Task: estimate the rev-vdW-DF2 result for the band of the twist of BH2 bonded to two Si (one mode per cell) at the reacting site after the step BH3(g) + H* → BH2* + H2(g) (at a surface Si atom) on Si(001)(2×1)-H (2.4 nm² surface cell) (remark: not checked against measurements; the product may have lower forms).
Answer: IR intensity per cell from the dynamic dipole normal to the surface 0.0 km/mol

Q: What does DFT (PBEsol) give for the band of the bend of OH bonded to Hf and Si (mixed with the Si-O stretch of OH bonded to Si; motion of the slab's own bonds; one mode per cell) at the reacting site after the step O-H* + Hf(OMe)4 → O-Hf(OMe)3* + MeOH on α-cristobalite SiO$_{2}$(101) slab bearing 4.9 single silanols (≡Si-OH) per square nanometer of surface (1.6 nm² surface cell) (remark: not checked against measurements; the product may have lower forms)?
A: The IR intensity per cell from the dynamic dipole normal to the surface is 130 km/mol.

Task: estimate the DFT (PBEsol) result for the band of the symmetric N-H stretch of weakly hydrogen-bonded NH2 bonded to Si (5 modes per cell) at the reacting site before the step Mo(CO)6 → Mo(CO)5* + CO on β-Si3N4(0001) with 6.0 NH2 and 6.0 NH per nm² (1.5 nm² cell) (remark: not checked against measurements).
Answer: IR intensity per cell from the dynamic dipole normal to the surface 11 km/mol

Q: What does DFT (PBEsol) give for the band of the O-H stretch of weakly hydrogen-bonded OH bonded to three Mg and Mo (2 modes per cell) at the reacting site after the step O-H* + MoO2Cl2 → O-MoO2Cl* + HCl on hydroxylated MgO(111), with 13.1 bridging OH per nm² (0.9 nm² cell) (remark: not checked against measurements; the product may have lower forms; rough, from few k-points)?
A: The IR band intensity per simulation cell (sum over both field directions parallel to the surface) is 150 km/mol.

Q: What does DFT (PBEsol) give for the band of the Al-N stretch of NH bonded to Al and N (mixed with the skeletal bend at NH2 bonded to Al and N; one mode per cell) at the reacting site after the step N2H4(g) → N2H3* + H* (at two bonded surface atoms (bare Al and bare N)) on clean AlN(10-10) (1.2 nm² cell) (remark: not checked against measurements; the product may have lower forms)?
A: The IR intensity per cell from the dynamic dipole normal to the surface is 5.0 km/mol.

Task: estimate the DFT (PBEsol) result for the band of the bend of OH bonded to three Y (the higher in wavenumber of 2 such; 6 modes per cell) on hydroxylated bixbyite Y2O3(111), with 3.1 bridging OH per nm² (1.9 nm² cell) (remark: not checked against measurements).
Answer: IR intensity per cell from the dynamic dipole normal to the surface 6.8 km/mol

Q: What does r2SCAN+rVV10 give for the band of the bend of SiH bonded to two C and Si (the lower in wavenumber of 2 such; one mode per cell) at the reacting site before the step C2H2(g) → C2H2* (at the two atoms of one dimer (bare Si and bare Si)) on otherwise H-covered 3C-SiC(001)-2×1 (1.5 nm² cell) (remark: not checked against measurements; less sure, as it couples to atoms that were held)?
A: The IR intensity per cell from the dynamic dipole normal to the surface is 0.5 km/mol.

Q: What does DFT (PBEsol) give for the band of the O-H stretch of hydrogen-bonded OH bonded to two Al (one mode per cell) at the reacting site before the step O-H* + SiMe3(NMe2) → O-SiMe3* + HNMe2 on hydroxylated alpha-Al$_{2}$O$_{3}$ (0001) carrying 15.3 × 10¹⁴ bridging OH/cm² (1.4 nm² surface cell) (remark: not checked against measurements; rough, from few k-points)?
A: The IR band intensity per simulation cell (sum over both field directions parallel to the surface) is 700 km/mol.

Task: estimate the DFT (PBEsol) result for the band of the rock of CH3 bonded to N (the lower in wavenumber of 2 such; 3 modes per cell) at the reacting site after the step O-H* + Hf(NEtMe)4 → O-Hf(NEtMe)3* + HNEtMe on Ge(100)-(2×1), with one OH and one H on each dimer, and every OH on the same side of the row (1.3 nm² cell) (remark: not checked against measurements; the product may have lower forms).
Answer: IR intensity per cell from the dynamic dipole normal to the surface 6.2 km/mol

Task: estimate the DFT (PBEsol) result for the band of the C-C stretch of CH3 bonded to C (mixed with the rock of CH3 bonded to C; skeletal bend at S bonded to C and three Co; one mode per cell) at the reacting site after the step EtSH → SEt* + H* (EtSH dissociates at a bond to H) on clean (0001) surface of cobalt (0.8 nm² surface cell) (remark: not checked against measurements; the product may have lower forms).
Answer: IR intensity per cell from the dynamic dipole normal to the surface 0.3 km/mol

Q: What does DFT (PBEsol) give for the band of the Ga-Cl stretch of Cl bonded to Ga (one mode per cell) at the reacting site after the step HfCl4 → HfCl3* + Cl* on bare GaAs(110) (1.4 nm² surface cell) (remark: not checked against measurements; the product may have lower forms)?
A: The IR intensity per cell from the dynamic dipole normal to the surface is 4.3 km/mol.

Q: What does r2SCAN+rVV10 give for the band of the up-and-down vibration of H bonded to three Ru (mixed with the rock of CH3 bonded to O; one mode per cell) at the reacting site before the step OMe* + H* → MeOH (earlier: MeOH dissociates at a bond to H) on clean (0001) surface of ruthenium (1.0 nm² surface cell) (remark: not checked against measurements)?
A: The IR intensity per cell from the dynamic dipole normal to the surface is 0.2 km/mol.

Q: What does rev-vdW-DF2 give for the band of the antisymmetric Mo-O stretch of O bonded to Mo (one mode per cell) at the reacting site after the step C-H* + MoO2Cl2 → C-MoO2Cl* + HCl on H-passivated diamond(111) with a single H on each top-layer C (0.9 nm² surface cell) (remark: not checked against measurements; the product may have lower forms)?
A: The IR intensity per cell from the dynamic dipole normal to the surface is 0.0 km/mol.

Q: What does r2SCAN+rVV10 give for the band of the bend of OH bonded to three Zn (the lower in wavenumber of 2 such; one mode per cell) on hydroxylated wurtzite ZnO(0001) (5.6 bridging OH/nm²) (1.1 nm² surface cell) (remark: not checked against measurements; the slab has an unscreened polarization field)?
A: The IR intensity per cell from the dynamic dipole normal to the surface is 0.1 km/mol.

Task: estimate the r2SCAN+rVV10 result for the band of the bend of OH bonded to two Hf (the 2nd highest in wavenumber of 5 such; 2 modes per cell) at the reacting site after the step (O)2HfCl2* + H2O → (O)2HfCl(OH)* + HCl (earlier: HfCl4 binds at O-H and loses Cl as HCl, then the grafted group loses Cl as HCl to another O-H) on hydroxylated monoclinic HfO2(-111), with 2.3 terminal OH and 2.3 bridging OH per nm² (1.3 nm² cell) (remark: not checked against measurements; the product may have lower forms).
Answer: IR intensity per cell from the dynamic dipole normal to the surface 65 km/mol